Simulation summary

| formula | case | theory | remark | mean optical permittivity |
|---|---|---|---|---|
| scandium and tantalum co-doped tetragonal-phase Hf0.5Zr0.5O2 (P42/nmc), at 3.12% and 3.12% of cation sites, respectively | stress-free, one quasi-random Hf15Zr15ScTaO64 cell | DFT (LDA) | not checked against measurements | 5.43 |
| monoclinic (P21/c) Hf0.5Zr0.5O2 with N on 9.38% of the anion sites and compensating vacancies on 4.69% of the O sites | stress-free, one quasi-random Hf16Zr16O55N6 cell | DFT (PBEsol) | not checked against measurements | 5.38 |
| polar o-Hf0.5Zr0.5O2 with 6.25% of the cations replaced by Sc and 1.56% of the O sites left vacant as compensation | stress-free, one quasi-random Hf15Zr15Sc2O63 cell | DFT (LDA) | not checked against measurements | 5.28 |
| scandium-doped tetragonal ZrO2 (space group P42/nmc) with Sc on 6.25% of its cation sites and compensating vacancies on 1.56% of its O sites | clamped to the polar phase's (111) plane at -2% biaxial strain, in its own lowest orientation, one quasi-random Zr30Sc2O63 cell | DFT (LDA) | not checked against measurements | 5.55 |